Simulation summary

crystal, symmetry, case, functional, remark, quadrupolar coupling constant of ⁹¹Zr [MHz], net unpaired spin inside the atomic Voronoi polyhedron [electrons]
monoclinic ZrO₂, No. 14, "mercury at the zirconium position (HgZr), charge -1, spin 1/2, about C1 symmetry, nucleus: Zr with 7 O at 2.01 to 2.33 Å, 4.67 Å from the atom with the most spin", PBEsol on HSE06 geometries, this charge is never the stable one, 21.2, 0.005